Relaxed structures from a DFT study of the reaction Si-O-H* + SiH(NMe2)3 → Si-O-SiH(NMe2)2* + HNMe2 (next cycle's ligand exchange; following O-H* + SiCl4 → O-SiCl3* + HCl and then O-SiCl3* + H2O → O-SiCl2(OH)* + HCl and then O-SiCl2(OH)* + H2O → O-SiCl(OH)2* + HCl and then O-SiCl(OH)2* + H2O → O-Si(OH)3* + HCl; the grafted Si is bonded to one O of the surface) on α-cristobalite SiO2(101) with 4.9 single silanols per nm²

They can include metastable forms, forms that only their symmetry keeps from distorting, and reference structures, such as a clean host or a free molecule. Many lattices were held, and may come from another functional. Learned potentials proposed many of the starting structures, and made any amorphous part.

A slab (6 C, 37 H, 3 N, 67 O and 34 Si atoms), relaxed in r2SCAN+rVV10 with the first 40 atoms held:
147
Lattice="12.8567 0 0 -2.0524 12.6918 0 0 0 27.5" pbc="T T F"
H 7.08 2.814 6
H 3.353 5.987 6
H -0.375 9.16 6
H 8.755 12.333 6
H 1.73 0.184 6.474
H 10.859 3.357 6.474
H 7.132 6.53 6.474
H 3.405 9.703 6.474
O 5.86 1.102 7.332
O 2.133 4.275 7.332
O 11.262 7.448 7.332
O 7.535 10.621 7.332
Si 6.589 2.542 7.355
Si 2.862 5.715 7.355
Si -0.866 8.888 7.355
Si 8.264 12.061 7.355
Si 2.254 0.294 7.843
O 9.266 0.518 7.774
Si 11.383 3.467 7.843
O 5.539 3.691 7.774
Si 7.656 6.64 7.843
O 1.812 6.864 7.774
Si 3.929 9.813 7.843
O 10.942 10.037 7.774
O 0 2.816 7.898
O 9.129 5.989 7.898
O 5.402 9.162 7.898
O 1.675 12.335 7.898
Si 5.232 0.017 8.345
O 2.383 1.84 8.29
Si 1.505 3.19 8.345
O 11.512 5.013 8.29
Si 10.634 6.363 8.345
O 7.785 8.186 8.29
Si 6.907 9.536 8.345
O 4.058 11.358 8.29
O 7.806 2.577 8.414
O 4.078 5.75 8.414
O 0.351 8.923 8.414
O 9.48 12.096 8.414
Si 9.112 1.723 8.845
Si 10.776 11.239 8.846
O 10.411 2.68 8.865
Si 5.378 4.892 8.856
O 6.68 5.85 8.866
Si 1.646 8.064 8.851
O 2.953 9.017 8.871
O -0.77 12.186 8.87
O 1.568 3.835 9.822
O 10.686 7.021 9.814
O 6.899 10.155 9.842
O 5.241 0.59 9.857
O 8.957 1.149 10.343
O 1.413 7.474 10.337
O 10.512 10.672 10.332
O 5.202 4.313 10.357
O 0.254 2.047 11.199
O 9.235 5.31 11.159
Si 10.023 6.721 11.246
Si 4.663 0.355 11.347
Si 0.946 3.512 11.269
O 5.497 8.504 11.329
Si 6.299 9.914 11.322
O 1.855 11.617 11.436
O -0.146 4.649 11.627
O 8.986 7.894 11.618
O 3.633 1.551 11.69
O 5.317 11.127 11.736
Si 9.508 1.385 11.847
Si 11.089 10.79 11.836
Si 5.712 4.498 11.886
Si 1.928 7.598 11.864
O -0.3 10.126 11.874
O 3.41 6.975 11.997
O 10.974 0.75 12.062
O 7.196 3.893 12.092
O 9.628 2.95 12.224
Si 12.528 1.056 12.348
Si 8.739 4.292 12.323
O 5.815 6.064 12.286
O 2.053 9.141 12.336
O -1.606 12.331 12.305
O 5.869 0.437 12.421
O 2.1 3.562 12.4
O 11.188 6.691 12.369
Si 4.917 7.404 12.37
O 7.496 9.905 12.407
Si 1.178 10.503 12.398
Si -0.373 5.8 12.745
O 8.477 0.643 12.825
Si 3.415 2.705 12.811
O 0.917 6.775 12.824
Si 8.796 9.017 12.769
O 10.088 9.987 12.815
Si 5.17 12.326 12.824
O 4.696 3.695 12.854
O -0.124 1.783 13.796
O 8.954 5.009 13.776
O 4.903 8.019 13.882
O 1.098 11.012 13.922
H 0.785 1.779 14.135
H 9.858 4.961 14.123
O -0.745 5.1 14.17
O 8.499 8.312 14.203
O 3.054 2.06 14.252
H -0.413 4.203 14.302
H 8.729 7.377 14.282
H 5.756 8.198 14.296
H 9.031 11.746 14.435
O 5.086 11.828 14.353
H 3.621 1.367 14.647
H 4.54 11.041 14.596
H 3.318 9.253 14.775
H 7.396 11.456 15.063
H 5.516 0.033 15.176
O 3.313 10.141 15.154
H 10.954 10.611 15.194
H 10.232 0.33 15.321
Si 1.97 11.079 15.301
C 8.359 11.937 15.274
O 2.526 12.625 15.41
H 1.273 0.042 15.473
C 1.168 0.294 16.533
N 8.936 11.435 16.507
H 0.341 1.01 16.636
O 1.141 10.623 16.574
Si 10.484 10.738 16.592
H 2.095 0.777 16.864
H 0.255 11.035 16.877
H 9.446 7.538 17.005
H 8.408 8.969 17.111
N -1.115 11.757 17.301
H -1.028 7.745 17.479
H 7.107 11.185 17.531
C 9.262 8.466 17.567
N 10.428 9.33 17.56
C 8.094 11.652 17.666
H 9.979 0.031 17.85
H -0.366 9.292 18.011
C -1.246 8.652 18.061
H 8.997 8.182 18.595
H 8.553 11.218 18.559
C -1.156 12.033 18.737
H 0.142 0.101 18.984
H 11.465 8.346 19.107
H -0.181 12.401 19.076
H -1.394 11.121 19.287

A slab (6 C, 37 H, 3 N, 67 O and 34 Si atoms), relaxed in r2SCAN+rVV10 with the first 40 atoms held:
147
Lattice="12.8567 0 0 -2.0524 12.6918 0 0 0 27.5" pbc="T T F"
H 7.08 2.814 6
H 3.353 5.987 6
H -0.375 9.16 6
H 8.755 12.333 6
H 1.73 0.184 6.474
H 10.859 3.357 6.474
H 7.132 6.53 6.474
H 3.405 9.703 6.474
O 5.86 1.102 7.332
O 2.133 4.275 7.332
O 11.262 7.448 7.332
O 7.535 10.621 7.332
Si 6.589 2.542 7.355
Si 2.862 5.715 7.355
Si -0.866 8.888 7.355
Si 8.264 12.061 7.355
Si 2.254 0.294 7.843
O 9.266 0.518 7.774
Si 11.383 3.467 7.843
O 5.539 3.691 7.774
Si 7.656 6.64 7.843
O 1.812 6.864 7.774
Si 3.929 9.813 7.843
O 10.942 10.037 7.774
O 0 2.816 7.898
O 9.129 5.989 7.898
O 5.402 9.162 7.898
O 1.675 12.335 7.898
Si 5.232 0.017 8.345
O 2.383 1.84 8.29
Si 1.505 3.19 8.345
O 11.512 5.013 8.29
Si 10.634 6.363 8.345
O 7.785 8.186 8.29
Si 6.907 9.536 8.345
O 4.058 11.358 8.29
O 7.806 2.577 8.414
O 4.078 5.75 8.414
O 0.351 8.923 8.414
O 9.48 12.096 8.414
Si 9.111 1.722 8.849
O 10.41 2.68 8.864
Si 5.378 4.892 8.855
O 6.68 5.848 8.866
Si 1.647 8.065 8.852
O 2.954 9.017 8.869
Si 10.773 11.236 8.851
O -0.773 12.185 8.869
O 5.259 0.637 9.84
O 1.554 3.828 9.823
O 10.693 7.011 9.818
O 6.895 10.161 9.837
O 1.426 7.492 10.348
O 10.506 10.652 10.331
O 8.957 1.155 10.352
O 5.191 4.318 10.355
O 0.174 2.083 11.215
O 9.229 5.309 11.169
Si 10.016 6.722 11.245
O 1.818 11.613 11.243
Si 4.632 0.354 11.301
Si 0.912 3.525 11.266
O 5.51 8.489 11.317
Si 6.293 9.909 11.313
O -0.147 4.697 11.612
O 8.982 7.908 11.587
O 3.599 1.538 11.682
O 5.289 11.103 11.727
Si 11.068 10.791 11.842
Si 9.463 1.378 11.874
Si 5.687 4.501 11.888
Si 1.923 7.642 11.879
O -0.313 10.141 11.897
O 10.928 0.753 12.128
O 7.173 3.902 12.098
O 3.4 7.021 12.053
O 9.583 2.944 12.259
Si 8.714 4.3 12.334
O 5.787 6.061 12.3
O 2.041 9.192 12.336
Si 1.185 10.568 12.308
O -1.64 12.345 12.26
O 5.796 0.368 12.425
Si 12.491 1.062 12.362
O 2.069 3.559 12.391
O 11.165 6.703 12.385
Si 4.923 7.424 12.393
O 7.497 9.927 12.39
Si -0.377 5.831 12.745
O 8.403 0.631 12.822
Si 3.383 2.7 12.799
O 4.669 3.683 12.84
O 0.896 6.828 12.834
Si 8.782 9.018 12.751
O 10.084 9.977 12.836
Si 5.117 12.287 12.824
O -0.104 1.755 13.819
O 8.92 5.037 13.78
O 1.216 11.259 13.752
O 4.968 8.063 13.891
H 0.816 1.708 14.129
H 9.82 4.993 14.135
O 3.02 2.077 14.249
O -0.719 5.105 14.166
H 8.637 7.317 14.188
O 8.433 8.262 14.15
H -0.393 4.201 14.272
H 5.841 8.242 14.264
O 5.034 11.777 14.354
H 4.449 11.041 14.632
H 3.635 1.441 14.677
H 9.661 12.107 14.844
H 2.957 9.395 15.039
H -1.221 11.539 15.01
H 8.341 10.937 15.051
H 5.503 0.157 15.164
Si 1.804 11.358 15.263
O 4.575 0.136 15.448
H -1.054 7.495 15.411
O 3.053 10.284 15.396
H 10.347 8.488 15.617
C 9.077 11.56 15.586
C 11.217 8.087 16.131
H 8.489 12.296 16.164
Si -1.137 10.821 16.312
O 0.651 11.217 16.33
H 1.035 8.155 16.416
N 9.939 10.762 16.43
H 1.558 0.967 16.57
N -0.823 9.156 16.681
H 8.508 9.248 16.778
H 12.678 0.802 16.934
H 10.876 7.39 16.913
C 0.415 8.613 17.205
C 9.153 9.949 17.332
C 0.829 0.753 17.351
H 1.013 9.374 17.701
H 0.192 7.816 17.93
N -0.995 12.073 17.865
H 9.795 9.361 17.99
H 8.48 10.558 17.962
H -0.009 12.004 18.116
H 0.93 1.482 18.159
H 9.98 11.926 18.769
C -1.832 11.805 19.045
H -1.668 10.78 19.377
H -1.58 12.502 19.85

A slab (6 C, 37 H, 3 N, 67 O and 34 Si atoms), relaxed in r2SCAN+rVV10 with the first 40 atoms held:
147
Lattice="12.8567 0 0 -2.0524 12.6918 0 0 0 27.5" pbc="T T F"
H 7.08 2.814 6
H 3.353 5.987 6
H -0.375 9.16 6
H 8.755 12.333 6
H 1.73 0.184 6.474
H 10.859 3.357 6.474
H 7.132 6.53 6.474
H 3.405 9.703 6.474
O 5.86 1.102 7.332
O 2.133 4.275 7.332
O 11.262 7.448 7.332
O 7.535 10.621 7.332
Si 6.589 2.542 7.355
Si 2.862 5.715 7.355
Si -0.866 8.888 7.355
Si 8.264 12.061 7.355
Si 2.254 0.294 7.843
O 9.266 0.518 7.774
Si 11.383 3.467 7.843
O 5.539 3.691 7.774
Si 7.656 6.64 7.843
O 1.812 6.864 7.774
Si 3.929 9.813 7.843
O 10.942 10.037 7.774
O 0 2.816 7.898
O 9.129 5.989 7.898
O 5.402 9.162 7.898
O 1.675 12.335 7.898
Si 5.232 0.017 8.345
O 2.383 1.84 8.29
Si 1.505 3.19 8.345
O 11.512 5.013 8.29
Si 10.634 6.363 8.345
O 7.785 8.186 8.29
Si 6.907 9.536 8.345
O 4.058 11.358 8.29
O 7.806 2.577 8.414
O 4.078 5.75 8.414
O 0.351 8.923 8.414
O 9.48 12.096 8.414
Si 9.111 1.723 8.848
O 10.41 2.681 8.864
Si 5.378 4.892 8.855
O 6.68 5.849 8.865
Si 1.648 8.065 8.853
O 2.955 9.017 8.869
Si 10.773 11.235 8.852
O -0.773 12.184 8.869
O 5.255 0.627 9.844
O 1.556 3.829 9.821
O 10.692 7.014 9.816
O 6.892 10.166 9.834
O 8.958 1.153 10.349
O 10.506 10.656 10.336
O 5.194 4.318 10.355
O 1.427 7.494 10.35
O 0.183 2.08 11.216
O 9.22 5.319 11.166
Si 10.014 6.728 11.243
Si 4.631 0.358 11.31
Si 0.914 3.526 11.263
O 5.505 8.5 11.318
Si 6.287 9.92 11.309
O 1.813 11.617 11.273
O -0.15 4.695 11.601
O 8.985 7.919 11.583
O 3.604 1.548 11.684
O 5.286 11.117 11.721
Si 11.064 10.793 11.85
Si 9.468 1.385 11.87
Si 5.688 4.506 11.888
Si 1.92 7.641 11.883
O -0.319 10.14 11.909
O 10.932 0.759 12.124
O 7.173 3.906 12.103
O 3.4 7.026 12.059
O 9.588 2.952 12.246
Si 8.715 4.305 12.331
O 5.789 6.069 12.293
O 2.034 9.189 12.347
Si 1.177 10.565 12.329
O -1.64 12.345 12.272
O 5.798 0.376 12.433
Si 12.494 1.065 12.366
O 2.072 3.57 12.387
O 11.165 6.703 12.38
Si 4.924 7.43 12.394
O 7.494 9.943 12.383
Si -0.381 5.824 12.739
Si 8.772 9.027 12.746
O 8.408 0.642 12.82
Si 3.382 2.71 12.801
O 4.669 3.694 12.843
O 0.893 6.82 12.833
O 10.076 9.982 12.845
Si 5.122 12.297 12.824
O -0.106 1.766 13.82
O 8.929 5.038 13.778
O 1.196 11.238 13.783
O 4.977 8.065 13.893
H 0.807 1.705 14.146
H 9.833 4.991 14.127
O 8.393 8.267 14.137
O 3.013 2.09 14.249
O -0.73 5.09 14.154
H 8.624 7.329 14.19
H -0.403 4.186 14.257
H 5.854 8.245 14.257
O 5.055 11.784 14.353
H 4.466 11.054 14.635
H 3.622 1.456 14.685
H -1.05 7.582 15.03
H 2.985 9.406 15.044
H 9.684 12.176 14.993
H 5.509 0.171 15.149
H 8.39 10.962 15.093
H -1.197 11.683 15.146
Si 1.82 11.363 15.277
O 4.584 0.145 15.439
H 10.368 8.533 15.443
O 3.08 10.299 15.393
C 9.116 11.548 15.682
C 11.269 8.08 15.849
H 1.084 8.085 16.029
Si -1.082 10.782 16.33
H 8.516 12.214 16.328
N 9.997 10.693 16.445
O 0.693 11.214 16.376
N -0.741 9.087 16.462
H 10.983 7.294 16.566
H 8.512 9.225 16.744
C 0.511 8.487 16.883
H 0.632 0.875 17.236
C 9.233 9.83 17.317
H 1.145 9.199 17.409
H 0.312 7.634 17.549
H 9.885 9.141 17.857
H 12.142 0.031 18.022
C 0.344 0.279 18.103
H 8.641 10.403 18.055
N -0.937 11.713 18.105
H 0.057 11.941 18.108
H 0.528 0.846 19.019
H -0.723 9.938 19.216
C -1.235 10.897 19.298
H 10.549 10.723 19.351
H -0.91 11.42 20.202

A slab (6 C, 37 H, 3 N, 67 O and 34 Si atoms), relaxed in r2SCAN+rVV10 with the first 40 atoms held:
147
Lattice="12.8567 0 0 -2.0524 12.6918 0 0 0 27.5" pbc="T T F"
H 7.08 2.814 6
H 3.353 5.987 6
H -0.375 9.16 6
H 8.755 12.333 6
H 1.73 0.184 6.474
H 10.859 3.357 6.474
H 7.132 6.53 6.474
H 3.405 9.703 6.474
O 5.86 1.102 7.332
O 2.133 4.275 7.332
O 11.262 7.448 7.332
O 7.535 10.621 7.332
Si 6.589 2.542 7.355
Si 2.862 5.715 7.355
Si -0.866 8.888 7.355
Si 8.264 12.061 7.355
Si 2.254 0.294 7.843
O 9.266 0.518 7.774
Si 11.383 3.467 7.843
O 5.539 3.691 7.774
Si 7.656 6.64 7.843
O 1.812 6.864 7.774
Si 3.929 9.813 7.843
O 10.942 10.037 7.774
O 0 2.816 7.898
O 9.129 5.989 7.898
O 5.402 9.162 7.898
O 1.675 12.335 7.898
Si 5.232 0.017 8.345
O 2.383 1.84 8.29
Si 1.505 3.19 8.345
O 11.512 5.013 8.29
Si 10.634 6.363 8.345
O 7.785 8.186 8.29
Si 6.907 9.536 8.345
O 4.058 11.358 8.29
O 7.806 2.577 8.414
O 4.078 5.75 8.414
O 0.351 8.923 8.414
O 9.48 12.096 8.414
Si 9.111 1.722 8.848
Si 1.645 8.064 8.849
Si 10.775 11.239 8.844
O 10.41 2.68 8.864
Si 5.378 4.892 8.857
O 6.68 5.849 8.866
O 2.954 9.014 8.871
O -0.771 12.186 8.869
O 5.271 0.63 9.841
O 1.55 3.821 9.828
O 10.686 7.013 9.818
O 6.897 10.143 9.849
O 8.956 1.144 10.345
O 1.401 7.476 10.335
O 10.51 10.662 10.324
O 5.197 4.32 10.359
O 0.199 2.054 11.22
O 9.252 5.286 11.168
O 1.848 11.579 11.225
Si 4.651 0.327 11.301
Si 0.929 3.5 11.278
Si 10.028 6.705 11.252
O 5.517 8.458 11.322
Si 6.303 9.879 11.328
O -0.136 4.659 11.647
O 8.986 7.874 11.623
O 3.605 1.496 11.685
Si 11.083 10.788 11.828
O 5.302 11.072 11.755
Si 9.478 1.358 11.863
Si 5.701 4.476 11.894
Si 1.923 7.604 11.857
O -0.299 10.13 11.864
O 3.399 6.973 11.985
O 10.943 0.721 12.095
O 7.192 3.889 12.087
O 9.605 2.921 12.251
Si 8.735 4.277 12.332
O 5.783 6.033 12.334
O 2.055 9.153 12.317
Si 1.204 10.531 12.277
O -1.613 12.33 12.288
O 5.808 0.34 12.43
Si 12.498 1.042 12.366
O 2.097 3.529 12.393
O 11.189 6.689 12.379
Si 4.906 7.387 12.375
O 7.492 9.871 12.421
O 8.419 0.616 12.814
Si 3.402 2.659 12.802
O 4.695 3.634 12.838
Si -0.367 5.811 12.762
O 0.916 6.798 12.835
Si 8.805 8.998 12.777
O 10.081 9.989 12.806
Si 5.134 12.272 12.839
O 1.257 11.214 13.732
O -0.138 1.74 13.824
O 8.94 5.006 13.78
O 4.863 8.036 13.873
H 9.834 4.944 14.148
H 0.762 1.688 14.183
O 3.03 2.034 14.25
O -0.721 5.123 14.196
O 8.55 8.292 14.216
H -0.379 4.232 14.344
H 8.746 7.347 14.273
H 5.705 8.216 14.308
O 5.062 11.779 14.374
H 4.515 11.007 14.626
H 3.593 1.378 14.695
H 3.216 9.258 14.739
H -1.001 9.845 14.655
H 10.158 11.466 14.962
O 3.182 10.091 15.23
Si 1.88 11.092 15.222
H 3.388 12.69 15.44
O 2.449 12.563 15.648
C 9.888 11.492 16.02
Si -0.738 9.866 16.11
H 8.857 11.119 16.114
O 0.744 10.621 16.247
H 9.897 12.54 16.349
H 11.235 6.581 16.448
H 0.864 6.807 16.478
H 10.251 8.014 16.82
N -0.535 8.349 16.849
N 10.806 10.683 16.798
H 1.562 8.377 16.934
C 11.176 7.488 17.068
C 0.728 7.696 17.114
H 11.116 7.172 18.12
H 0.783 7.368 18.162
C 10.476 10.627 18.211
H 9.499 10.147 18.367
H 0.09 12.321 18.42
H 1.315 10.354 18.472
H 10.422 11.637 18.639
H -1.615 10.074 18.759
C 0.656 12.067 19.32
H 1.578 12.674 19.331
N 0.9 10.635 19.353
H 0.059 12.355 20.192
H 1.984 9.177 20.389
C 1.758 10.243 20.456
H 2.711 10.799 20.497
H 1.236 10.416 21.403

A slab (6 C, 37 H, 3 N, 67 O and 34 Si atoms), relaxed in r2SCAN+rVV10 with the first 40 atoms held:
147
Lattice="12.8567 0 0 -2.0524 12.6918 0 0 0 27.5" pbc="T T F"
H 7.08 2.814 6
H 3.353 5.987 6
H -0.375 9.16 6
H 8.755 12.333 6
H 1.73 0.184 6.474
H 10.859 3.357 6.474
H 7.132 6.53 6.474
H 3.405 9.703 6.474
O 5.86 1.102 7.332
O 2.133 4.275 7.332
O 11.262 7.448 7.332
O 7.535 10.621 7.332
Si 6.589 2.542 7.355
Si 2.862 5.715 7.355
Si -0.866 8.888 7.355
Si 8.264 12.061 7.355
Si 2.254 0.294 7.843
O 9.266 0.518 7.774
Si 11.383 3.467 7.843
O 5.539 3.691 7.774
Si 7.656 6.64 7.843
O 1.812 6.864 7.774
Si 3.929 9.813 7.843
O 10.942 10.037 7.774
O 0 2.816 7.898
O 9.129 5.989 7.898
O 5.402 9.162 7.898
O 1.675 12.335 7.898
Si 5.232 0.017 8.345
O 2.383 1.84 8.29
Si 1.505 3.19 8.345
O 11.512 5.013 8.29
Si 10.634 6.363 8.345
O 7.785 8.186 8.29
Si 6.907 9.536 8.345
O 4.058 11.358 8.29
O 7.806 2.577 8.414
O 4.078 5.75 8.414
O 0.351 8.923 8.414
O 9.48 12.096 8.414
Si 9.111 1.722 8.848
Si 1.645 8.064 8.848
Si 10.775 11.239 8.844
O 10.41 2.68 8.865
Si 5.378 4.892 8.857
O 6.68 5.849 8.867
O 2.954 9.014 8.871
O -0.771 12.186 8.869
O 5.273 0.629 9.842
O 1.55 3.818 9.83
O 10.687 7.012 9.819
O 6.896 10.143 9.849
O 8.959 1.145 10.346
O 1.4 7.476 10.334
O 10.509 10.662 10.324
O 5.197 4.32 10.359
O 0.204 2.05 11.229
O 9.254 5.284 11.168
O 1.849 11.578 11.228
Si 4.653 0.326 11.301
Si 0.931 3.497 11.28
Si 10.028 6.703 11.251
O 5.517 8.46 11.324
Si 6.303 9.88 11.329
O -0.135 4.655 11.65
O 8.984 7.871 11.623
O 3.606 1.496 11.681
Si 11.084 10.784 11.828
O 5.302 11.073 11.757
Si 9.48 1.358 11.865
Si 5.703 4.476 11.893
Si 1.923 7.602 11.856
O -0.298 10.127 11.861
O 3.4 6.971 11.983
O 10.944 0.721 12.1
O 7.193 3.888 12.087
O 9.607 2.921 12.254
Si 8.736 4.275 12.332
O 5.784 6.033 12.333
O 2.055 9.151 12.318
Si 1.204 10.529 12.278
O -1.614 12.324 12.294
O 5.808 0.341 12.432
Si 12.5 1.038 12.374
O 2.1 3.53 12.394
O 11.189 6.688 12.378
Si 4.906 7.387 12.375
O 7.494 9.872 12.42
O 8.419 0.617 12.816
Si 3.406 2.658 12.799
O 4.698 3.635 12.838
Si -0.366 5.809 12.76
O 0.917 6.795 12.833
Si 8.804 8.995 12.776
O 10.084 9.982 12.805
Si 5.135 12.273 12.841
O 1.252 11.211 13.734
O -0.134 1.732 13.833
O 8.94 5.005 13.78
O 4.859 8.033 13.874
H 9.834 4.943 14.148
H 0.766 1.679 14.192
O 3.036 2.03 14.245
O -0.72 5.123 14.196
O 8.546 8.289 14.215
H -0.375 4.234 14.347
H 8.744 7.345 14.275
H 5.7 8.215 14.311
O 5.063 11.779 14.376
H 4.513 11.008 14.625
H 3.59 1.361 14.682
H 3.222 9.251 14.734
H -0.977 9.759 14.657
H 10.128 11.365 14.963
O 3.184 10.087 15.219
Si 1.878 11.081 15.222
H 3.381 12.684 15.47
O 2.439 12.553 15.657
C 9.856 11.37 16.02
Si -0.716 9.81 16.113
H 8.843 10.95 16.11
O 0.743 10.61 16.248
H 0.938 6.854 16.257
H 11.298 6.561 16.419
H 9.816 12.414 16.359
H 1.182 0.423 16.69
N 10.809 10.598 16.795
H 2.42 1.697 16.855
N -0.467 8.315 16.888
H 1.632 8.365 16.897
C 0.816 7.65 17.008
H 10.324 7.95 16.953
C 11.267 7.42 17.106
C 1.702 1.065 17.406
H 0.961 1.73 17.863
H 0.913 7.187 17.999
H 0.782 12.185 17.979
H 11.277 7.027 18.132
C 10.529 10.603 18.22
N 2.32 0.242 18.429
H 9.515 10.227 18.414
H 10.616 11.614 18.637
H 3.989 1.562 18.716
H 11.241 9.965 18.747
C 3.215 1.008 19.278
H 2.637 1.741 19.851
H 3.713 0.345 19.989

A slab (6 C, 37 H, 3 N, 67 O and 34 Si atoms), relaxed in r2SCAN+rVV10 with the first 40 atoms held:
147
Lattice="12.8567 0 0 -2.0524 12.6918 0 0 0 27.5" pbc="T T F"
H 7.08 2.814 6
H 3.353 5.987 6
H -0.375 9.16 6
H 8.755 12.333 6
H 1.73 0.184 6.474
H 10.859 3.357 6.474
H 7.132 6.53 6.474
H 3.405 9.703 6.474
O 5.86 1.102 7.332
O 2.133 4.275 7.332
O 11.262 7.448 7.332
O 7.535 10.621 7.332
Si 6.589 2.542 7.355
Si 2.862 5.715 7.355
Si -0.866 8.888 7.355
Si 8.264 12.061 7.355
Si 2.254 0.294 7.843
O 9.266 0.518 7.774
Si 11.383 3.467 7.843
O 5.539 3.691 7.774
Si 7.656 6.64 7.843
O 1.812 6.864 7.774
Si 3.929 9.813 7.843
O 10.942 10.037 7.774
O 0 2.816 7.898
O 9.129 5.989 7.898
O 5.402 9.162 7.898
O 1.675 12.335 7.898
Si 5.232 0.017 8.345
O 2.383 1.84 8.29
Si 1.505 3.19 8.345
O 11.512 5.013 8.29
Si 10.634 6.363 8.345
O 7.785 8.186 8.29
Si 6.907 9.536 8.345
O 4.058 11.358 8.29
O 7.806 2.577 8.414
O 4.078 5.75 8.414
O 0.351 8.923 8.414
O 9.48 12.096 8.414
Si 9.106 1.725 8.834
O 10.411 2.674 8.865
Si 5.381 4.893 8.852
O 6.68 5.853 8.863
Si 1.647 8.064 8.851
O 2.954 9.016 8.87
Si 10.775 11.236 8.855
O -0.773 12.186 8.868
O 1.554 3.791 9.844
O 10.706 7.031 9.808
O 6.912 10.165 9.836
O 5.251 0.599 9.855
O 8.882 1.15 10.316
O 1.422 7.477 10.341
O 10.534 10.658 10.344
O 5.221 4.318 10.352
O 9.281 5.317 11.158
Si 10.048 6.738 11.241
Si 4.644 0.378 11.336
Si 0.964 3.534 11.323
O 5.488 8.524 11.304
Si 6.3 9.926 11.308
O 0.206 2.109 11.353
O 1.791 11.661 11.378
O -0.086 4.725 11.642
O 8.998 7.909 11.591
O 3.655 1.603 11.68
O 5.32 11.142 11.71
Si 9.477 1.375 11.797
O 10.916 0.668 11.916
Si 5.746 4.525 11.871
Si 1.943 7.64 11.862
Si 11.069 10.806 11.865
O 3.418 7.004 12.013
O -0.315 10.153 11.963
O 7.231 3.921 12.079
O 9.652 2.934 12.185
Si 8.78 4.287 12.31
O 5.847 6.097 12.252
O 2.077 9.195 12.287
O -1.663 12.352 12.312
O 5.824 0.388 12.447
Si 12.419 1.05 12.395
O 2.138 3.595 12.432
O 11.202 6.733 12.375
Si 4.934 7.424 12.359
O 7.49 9.91 12.402
Si 1.19 10.548 12.386
O 8.425 0.688 12.797
Si 3.46 2.739 12.829
O 4.734 3.744 12.845
Si -0.347 5.861 12.761
Si 8.783 9.01 12.758
O 10.067 9.992 12.849
Si 5.16 12.323 12.81
O 0.925 6.86 12.852
O 9.006 4.99 13.769
O 12.45 1.728 13.864
O 4.951 8.043 13.87
O 1.227 11.075 13.906
H 9.919 4.97 14.097
O -0.726 5.157 14.183
H 8.647 7.308 14.192
O 8.445 8.253 14.161
O 3.224 2.107 14.288
H -0.352 4.281 14.343
H 5.816 8.2 14.269
H 8.624 11.725 14.31
O 5.155 11.804 14.339
H 12.167 1.173 14.642
H 3.814 1.418 14.647
H 4.618 11.023 14.607
H 9.749 0.449 14.825
H 3.346 9.269 14.804
H -1.331 11.7 14.817
H 5.65 0.038 15.181
O 3.356 10.135 15.229
C 8.288 12.293 15.182
H -0.952 9.298 15.3
Si 2.057 11.138 15.304
O 2.668 12.655 15.451
H 10.564 8.185 15.627
H 7.621 11.651 15.771
H 1.72 1.178 15.9
N 11.487 0.08 15.957
C 11.182 8.983 16.057
Si 10.799 11.702 16.099
N 10.348 10.105 16.453
O 1.144 10.752 16.555
H 10.559 1.833 16.655
H 0.359 11.329 16.799
H -1.111 8.569 16.905
H 8.578 9.045 16.858
C 1.731 0.969 16.973
C 11.065 0.945 17.053
N -0.925 12.357 17.249
H 2.775 0.986 17.308
C 9.268 9.744 17.348
H 1.201 1.785 17.484
H 11.926 1.275 17.635
H 8.701 10.631 17.644
H 10.36 0.441 17.731
H 9.64 9.263 18.266
C -1.026 12.057 18.671
H -1.459 11.063 18.809
H -0.029 12.062 19.128
H 0.406 0.095 19.21
